Calculated properties

| formula | symmetry | case | theory | remark | result | experiment |
|---|---|---|---|---|---|---|
| tetragonal Zn₂Pt₄La | I4/mmm | - | PET-OMat-S (machine-learned potential) | - | bulk modulus B0 136 GPa | - |
| Al5N2PAs2 | R3m | - | DFT-PBEsol | - | calculated bandgap energy 0.00 eV | - |
| NbSn2 | I4/mmm | - | HISS | - | calculated bandgap energy 0.00 eV | NbSn2 (Fddd): band gap = 0 eV (a metal, no gap) |
| cubic Nb₃V | Fm3̄m | keeping the TiNb₃ lattice | OFR2 | - | electronic density of states near the Fermi level (within about 0.2 eV) 1.652 states/eV per atom; mean Fermi speed 4.236 10⁵ m/s | - |
| monoclinic ZnHgCdMgTe₄ | Pm | - | hybrid DFT (HSE06) | - | heat of formation -0.62 eV atom⁻¹ | - |
| zinc-blende BeS | F4̄3m | +1% isotropic strain within the (110) plane | DFT (r2SCAN) | - | strain energy 2.013 meV/atom; average in-plane stress (tensile positive) 2.203 GPa | - |
| orthorhombic TeSeO₄ | C222₁ | - | SevenNet-l3i5+D3(BJ) (machine-learned potential) | - | heat of formation -0.87 eV atom⁻¹ | - |
| rhombohedral AcCsSeTe | R3m | - | hybrid DFT (HSE06) | - | calculated bandgap energy 2.70 eV | - |
| trigonal W₂HfS₂Se₄ | P3m1 | - | hybrid DFT (HSE06) | doubtful: it includes the strain energy of another functional's geometry | heat of formation -0.69 eV atom⁻¹ | - |
| Nb2TiSiC4 | P3m1 | - | r²SCAN+SOC | - | electronic density of states near the Fermi level (within about 0.2 eV) 0.442 states/eV per atom | - |
| rhombohedral Ge₅SSeTe₃ | R3m | - | LAK | doubtful: it includes the strain energy of another functional's geometry | heat of formation 0.02 eV atom⁻¹ | - |
| tetragonal Ga₂AgSc₃ | P4/mmm | - | GAM | - | electronic density of states near the Fermi level (within about 0.2 eV) 0.704 states/eV per atom | - |
| tetragonal NbTiHf₂Ge₂ | P4̄m2 | - | LAK | doubtful: it includes the strain energy of another functional's geometry | heat of formation -0.65 eV atom⁻¹ | - |
| triclinic GaAuTe₂ | P1 | +1% isotropic strain within the (001) plane | DFT (LDA) | - | calculated smallest direct gap 0.718 eV | - |
| rhombohedral SiGe | R3̄m | +2% isotropic strain within the (112̄0) plane | DFT (r2SCAN) | - | strain energy 10.20 meV/atom; average in-plane stress (tensile positive) 3.706 GPa | - |
| monoclinic HfPbO₃ | C2/m | - | MACE-MPA-0+D3(BJ) (machine-learned potential) | - | heat of formation -2.77 eV atom⁻¹ | - |